Compound & Space group & Theory & Remark & Enthalpy of mixing ΔH$_{mix}$ from the R$\bar{3}$ end members Cu$_2$RhI$_6$ and Ag$_2$RhI$_6$ [meV/atom] \\
\hline
CuAgRhI6 & R3 & HISS+SOC & doubtful: it includes the strain energy of another functional's geometry & 3.491 \\